## hexagonal InMn (space group P6/mmm, No. 191)
DFT (PBEsol) results
mean density of states in a window of roughly ±0.2 eV centred on EF: 1.046 states/eV per atom
spin polarisation in the vicinity of the Fermi level: -51.23 %
max. atomic spin moment ms: 2.851 Bohr magnetons

## orthorhombic Al5Cu (space group Pmmm, No. 47), on the lattice of AgAl5
r2SCAN meta-GGA results
electron-phonon coupling strength λ: 0.559
conduction-electron mean free path at 300 K: 12.18 nm